Simulation summary

At the PET-OMAD-S (machine-learned potential) level, ordered K$_{0.75}$Na$_{0.25}$ [Fm-3m] shows an energy of mixing from K and Na in the Im-3m structure of 18.21 meV/atom.